{"compound": "hcp Mg", "space_group": "P63/mmc", "system": "+1.5% uniaxial strain along [11-20]", "measured": "unstrained Mg (hcp, P63/mmc): highest zone-centre phonon = 7.23 THz (290 K, Γ3+ mode, from force-constant fit to measured phonon data)", "method": "DFT (PBEsol)", "remark": "without LO-TO splitting", "highest-frequency Γ mode without LO–TO splitting [1/cm]": 256}
{"compound": "HfZrTiSe6", "system": "sheet, +1.5% biaxial strain in its plane", "method": "LAK", "ΔE vs. the undeformed cell [meV atom⁻¹]": 4.717, "average in-plane stress (tensile positive) [N/m]": 1.225}